Computed values

[transition-state theory on optB88-vdW//r2SCAN+rVV10 (no better than guessing on published processes)] adsorbate-free Mo(110) against non-crystalline Si3N4 with 4.3 NH2 and 4.3 NH per square nanometre, initial uptake of bis(acetylacetonato)dioxomolybdenum after the inhibitor acetic acid (100 Pa; a layer with a one-molecule gap in each cell wherever it stays), partial pressure of the precursor: 10 Pa (remark: r2SCAN+rVV10 missed its lab check on sticking probabilities; first steps on ideal surfaces, not a film's selectivity; one patch of a glass that a learned potential made; the limits are for a further step that takes 1 s or no time; the slab has a lower form; this approach missed its lab check on selectivity; uptake on Si3N4 may be too low): lower limit of log10 r_uptake(Mo(110)) − log10 r_uptake(Si3N4) at 150 °C = 0.0, maximum log10 ratio of uptake rates, Mo(110) over Si3N4, at 150 °C (upper bound) = 10.2